r2SCAN + spin-orbit coupling gives Zn₂Cr₃O₈ [P6₃mc, No. 186] an orbital moment per Cr atom (M ∥ c) of -0.024 μB and an orbital moment per Cr atom (M ∥ a) of -0.028 μB.
DFT-r2SCAN predicts that the 121Sb Mössbauer parameters of Zr₂Pd₂AlSb [I4̄2d, No. 122] has an isomer shift at Sb nuclei (InSb standard) of 2.11 mm/s, an antimony nuclear quadrupole coupling e²Qq of -0.70 mm/s, a main component Vzz of the EFG tensor at Sb of 1.60 ×10²¹ V/m² and a (Vxx − Vyy)/Vzz at the Sb site of 0.00.
DFT-r2SCAN gives YTiAu₄ [P4/mmm, No. 123] an AFM ordering temperature (TN) of 86 K, a magnetic transition temperature (MFA) of 125 K, a θCW of 112 K and a spin wave (SW) bandwidth WSW of 132 meV.
r2SCAN + spin-orbit coupling gives TlCrGeCl₆ [P312, No. 149] a magneto-crystalline anisotropy energy density K_MCA of 0.0047 MJ/m³ and a magnetic anisotropy energy (MAE) of 0.0074 meV per magnetic atom.
r2SCAN+rVV10 shifted to the HSE06 gap predicts that Co(ClO₄)₂ [R3̄, No. 148] has a no(589 nm) of 1.64 and a nc(589 nm) of 1.65. When it is measured, the refractive index is 1.5 (at 589 nm).
r2SCAN+rVV10 predicts that C11H10Cl2N2O9 [P21212] has an energy offset between the first and second valence bands of 0.00 eV.
r2SCAN + spin-orbit coupling gives C12H16O3S [P21] a spin-splitting energy ΔE (VB) of 0.00 meV and a spin splitting of the conduction band of 0.00 meV.
DFT-r2SCAN predicts that Tl₂SeO₄ [P2₁2₁2₁, No. 19] has an electron band mass of 0.91 m0.
DFT-r2SCAN predicts that TlIn3F10 [Pmma] has an elastic modulus c11 of 112 GPa, an elastic modulus c12 of 3.9 GPa, an elastic modulus c13 of 0.1 GPa, an elastic modulus c22 of 182 GPa, an elastic modulus c23 of 51.2 GPa and an elastic modulus c33 of 77.1 GPa.
DFT-r2SCAN gives La2Pd4Ge3Bi [P-4m2] a Fermi-level density of states g(EF) in the presence of SOC of 0.57 per eV per atom.
DFT-HSE06 predicts that KCaInCl₄ [I4mm, No. 107] has a theoretical minimum direct energy gap of 4.38 eV and a theoretical band gap including spin-orbit coupling of 4.34 eV.
r2SCAN+U+rVV10 gives Cs₄CoCl₆ [Cc, No. 9] a ΔHf of -1.9 eV per atom.
DFT-r2SCAN predicts that BiRe₂O₆ [C2/c, No. 15] has a ΔHf of -1.6 eV per atom.
DFT-r2SCAN gives Pt₉In₂Al [P4/mmm, No. 123] a density of states at the Fermi level of 0.71 per eV per atom.
r2SCAN+rVV10 gives Rb₂NaLiTe₂ [Ibam, No. 72] an E_hull of 8 meV per atom, a cohesive energy Ec of 2.79 eV per atom, a theoretical density of 3.69 g/cm^3 and an energy of formation including the spin-orbit interaction of -1.216 eV per atom.
DFT-r2SCAN predicts that Sc₃RuPd₂Ga₃ [P6̄2m, No. 189] has a wavelength of the dip in R(λ) of 660 nm and a minimum reflectance of the dip of 44 %.
DFT-r2SCAN predicts that Na₂MgNpSe₄ [P2/m, No. 10] has a Bader partial charge averaged over Na sites of 0.86 e, a Bader partial charge averaged over Mg sites of 1.69 e, a Bader partial charge averaged over Np sites of 1.92 e and a Bader partial charge averaged over Se sites of -1.33 e.
DFT-r2SCAN predicts that Ca₃NiPd₆Pt₂ [R3̄m, No. 166] has a main component Vzz of the EFG tensor at Pd of -7.07 ×10²¹ V/m², a (Vxx − Vyy)/Vzz at the Pd site of 0.54, a Pd quadrupolar coupling magnitude of 113 MHz and a highest pure quadrupole resonance frequency of palladium of 32.2 MHz.
r2SCAN+U gives Cu₂GaAlO₂(AsO₄)₂ [P2₁, No. 4] a dNN(As–O) of 1.68 Å, a dNN(Al–O) of 1.75 Å, a dNN(Ga–O) of 1.82 Å and a dNN(Cu–O) of 1.94 Å.
DFT-r2SCAN gives VRhPt₄ [Cmc2₁, No. 36] a bulk modulus under hydrostatic loading of 247 GPa.
DFT-r2SCAN predicts that Na₂CuBe₂O₄ [C2/m, No. 12] has an E_hull of 33 meV per atom, a cohesive energy Ec of 4.76 eV per atom and a theoretical density of 3.28 g/cm^3.
DFT-r2SCAN gives BaAu₃In₂ [Cmcm, No. 63] an interband part of Im ε(ω) at a photon energy of 0.5 eV of 63, an interband part of Im ε(ω) at a photon energy of 0.75 eV of 45, an interband part of Im ε(ω) at a photon energy of 1 eV of 41, an interband part of Im ε(ω) at a photon energy of 1.25 eV of 28, an interband part of Im ε(ω) at a photon energy of 1.5 eV of 23 and an interband part of Im ε(ω) at a photon energy of 2 eV of 16.
DFT-r2SCAN gives Pd9PtAl2 [P4/mmm] an interband part of Im ε(ω) at a photon energy of 0.5 eV of 122, an interband part of Im ε(ω) at a photon energy of 0.75 eV of 76, an interband part of Im ε(ω) at a photon energy of 1 eV of 57, an interband part of Im ε(ω) at a photon energy of 1.25 eV of 43, an interband part of Im ε(ω) at a photon energy of 1.5 eV of 32 and an interband part of Im ε(ω) at a photon energy of 2 eV of 18.
r2SCAN shifted to the HSE06 gap gives AgClF [C2/c, No. 15] an index of refraction along b at a wavelength of 589 nm of 1.88, a na(589 nm) of 2.27 and an index of refraction at 589 nm for light polarized perpendicular to the ab-plane of 2.70.
r2SCAN + spin-orbit coupling gives NaNbAs2O7 [P1] a spin-splitting energy ΔE (VB) of 3 meV and a spin splitting of the conduction band of 7 meV.
DFT-r2SCAN gives Cs₂SrMgF₆ [P4/mmm, No. 123] a dNN(Mg–F) of 1.91 Å, a dNN(Sr–F) of 2.29 Å and a dNN(Cs–F) of 3.07 Å.
DFT-r2SCAN gives La3Pt4Ge4 [Immm] a ratio of absorption cross-section to particle volume for a small sphere suspended in water at wavelengths of 400 to 700 nm of 17 μm²/μm³ and a ratio of absorption cross-section to particle volume for a small sphere suspended in water at wavelengths of 700 to 1350 nm of 8.8 μm²/μm³.
r2SCAN+rVV10 predicts that BaSiAs₂ [I4̄2d, No. 122] has an elastic modulus c11 of 111 GPa, an elastic modulus c12 of 49.2 GPa, an elastic modulus c13 of 30.4 GPa, an elastic modulus c33 of 55.8 GPa, an elastic modulus c44 of 25.1 GPa and an elastic modulus c66 of 33.9 GPa.
DFT-r2SCAN gives BaPtZn [P-6m2] an elastic modulus c11 of 100 GPa, an elastic modulus c12 of 64.2 GPa, an elastic modulus c13 of 36.2 GPa, an elastic modulus c33 of 72.3 GPa and an elastic modulus c44 of 25.3 GPa.
DFT-r2SCAN gives Y₈MnIn₃ [P6₃mc, No. 186] a number of electrons in occupied 4d states per Y atom of 2.0, a centre of gravity of the occupied Y 4d states with respect to the Fermi energy of -1.42 eV, a number of electrons in occupied 3d states per Mn atom of 5.4, a centre of gravity of the occupied Mn 3d states with respect to the Fermi energy of -3.33 eV, a number of electrons in occupied 5s states per In atom of 1.2 and a centre of gravity of the occupied In 5s states with respect to the Fermi energy of -5.81 eV.
DFT-r2SCAN gives Ti₅TaCo₄ [P4/mmm, No. 123] a worst-axis resistivity scaling figure of merit ρ0 × λ of 22.8 ×10⁻¹⁶ Ω m² and a spin polarization of the current of 26 %.
DFT-r2SCAN predicts that La₅Ir₂Ag₂ [Cmce, No. 64] has a mean Bader atomic volume of lanthanum of 24.2 Å³, a mean Bader atomic volume of iridium of 29.8 Å³ and a mean Bader atomic volume of silver of 35.3 Å³.